| Compound | Case | Method | Remark | Energy of the crystal that it was cut from relative to the bulk wurtzite (P63mc) phase [meV per cation] |
|---|---|---|---|---|
| a free-standing (100) film of 8 cation layers cut from rock salt (Fm-3m) GaN | 2×2 cell, with 2 HF taken up on each face per 36 Å² cell | one-shot HSE06 on r²SCAN+rVV10 orbitals and geometries | not checked against measurements | 971.7 |